W(100) with one W atom 4.6 Å below the surface replaced by H, H sits at the side of the vacancy, whose formation is included by RPBE on rescaled rev-vdW-DF2 geometries (remark: the same calculation in rev-vdW-DF2 missed its lab check on pure metals) => E_subst(H_W) relative to ½ H2(g) and W(s) 3.39 eV
amorphous Ga2O3, O atom (bonded to 3 Ga; 3.95 Å from the defect) at an O vacancy holding one H (charge +1; as H on metal; the missing O was bonded to 3 Ga; nearest metals Ga at 1.9 Å, Ga at 2.1 Å, Ga at 2.1 Å, Ga at 3.0 Å and Ga at 3.2 Å) by HSE06 on r2SCAN geometries (remark: such values missed their lab check; a learned potential made the glass) => ¹⁷O NMR quadrupolar coupling parameter C_Q 4.59 MHz
rhodium silicide (Pnma), vacancy-assisted Ga migration, on Si's site, paired with a vacancy of Si, axes b < a < c, rich limits set by the pure elements or spontaneous vacancies, ignoring other compounds by optB86b-vdW on r2SCAN geometries (remark: the same calculation in r2SCAN missed its lab check; diffusion in real samples may be far faster) => activation energy of diffusion with equilibrium vacancies, Rh-rich 2.29 eV, activation energy of diffusion with equilibrium vacancies, Si-rich 3.86 eV
defect complex of an oxygen vacancy and an added nitrogen atom near the a-HfO2/a-In3GaZn2O8 heterointerface, 0.5 Å into the amorphous In3GaZn2O8 from interface 1 by TASK (remark: one site in one model; a metastable level in HSE06; the glass itself may hold the carrier; the passivant doesn't stay bonded at the defect; includes a wider rearrangement of the stack; its depth differs with its charge; the same calculation in HSE06 missed its lab check) => trap energy ET − EV for the +5/+4 transition, with respect to the a-In3GaZn2O8 valence band 1.14 eV
amorphous 1:2:1 indium-gallium-zinc oxide, Ga atom (with a share of the trapped electrons; neighbours O at 1.88, 1.89 and 1.92 Å; nearest metal Zn at 2.35 Å; 3.81 Å from the defect) at interstitial H (charge -1; as a hydroxyl; nearest metals Ga at 2.2 Å, Zn at 2.4 Å, Zn at 2.5 Å, Ga at 2.5 Å and Zn at 2.6 Å) by HSE06 ΔSCF on r2SCAN geometries (remark: not checked against measurements; a learned potential made the glass; metals trap two of the electrons, and in HSE06 such forms are almost never as stable as charge +1; includes a lasting rearrangement of the glass; without the cell's charged background, about 0.2 eV higher per unit of positive charge) => Ga 2p core-level binding energy shift relative to the Ga average in the defect-free film -1.23 eV
carbon (Fd-3m), point defect Os_{C}, charge +1, spin 1/2, about D2d symmetry, nucleus: Os with 12 C at 1.83 to 2.59 Å, part of the defect and with the most spin by PBEsol on HSE06 geometries (remark: transition-metal guests' couplings missed their lab check; not a gapped ground state in this method; the orbital term is left out, and may be large; the isotropic part lacks core polarization) => axial part b of the ¹⁸⁹Os hyperfine interaction (A∥ = a_iso + 2b) 52.5 MHz
amorphous In-Ga-Zn oxide (In:Ga:Zn = 3:2:1), Ga atom (neighbours O at 1.85, 1.85, 1.86 and 1.89 Å; nearest metal Ga at 3.21 Å; 2.63 Å from the defect) at interstitial H (charge +1; as a hydroxyl; nearest metals Zn at 2.4 Å, In at 2.5 Å, Zn at 2.5 Å, Ga at 2.6 Å and Zn at 2.7 Å) by LAK ΔSCF on r2SCAN geometries (remark: not checked against measurements; a learned potential made the glass; without the cell's charged background, about 0.2 eV higher per unit of positive charge) => Ga 2p core-level binding energy shift relative to the Ga average in the defect-free film 0.25 eV
non-crystalline In-Zn oxide of metal composition In:Zn = 5:1, O atom (of a hydroxyl; neighbours Zn at 2.17 Å (which has 4 O), In at 2.20 Å (5 O), In at 2.34 Å (3 O); H at 1.009 Å; 1.01 Å from the defect) at interstitial H (charge -1; as a hydroxyl; nearest metals Zn at 2.2 Å, In at 2.4 Å, In at 2.5 Å, In at 2.7 Å and In at 3.1 Å) by r²SCAN (remark: not checked against measurements; a learned potential made the glass; the structure isn't a minimum in HSE06; it may ionize in a larger cell; metals trap two of the electrons, and in HSE06 such forms are almost never as stable as charge +1; includes a lasting rearrangement of the glass; without the cell's charged background, about 0.2 eV higher per unit of positive charge; with the core hole its sign may differ) => initial-state O 1s core-level binding energy shift relative to the O average in the defect-free film 0.76 eV, initial-state O 1s core-level binding energy shift relative to the same atom in the defect-free structure 1.08 eV